Computed values

At the r²SCAN+rVV10 level, Al2GeTe [#122] shows a modulus of rigidity (G) of 33 GPa and a Young modulus of 82 GPa.

At the r²SCAN+rVV10 level, BiCo3C9O9 [#186] shows a modulus of rigidity (G) of 3 GPa and a Young modulus of 7 GPa.

According to r2SCAN, CaNi4Zn9 [#140] has a modulus of rigidity (G) of 26 GPa and a Young modulus of 73 GPa.

At the r2SCAN level, KTa2MoSi6N12 [P-62m] shows a modulus of rigidity (G) of 59 GPa and a Young modulus of 151 GPa.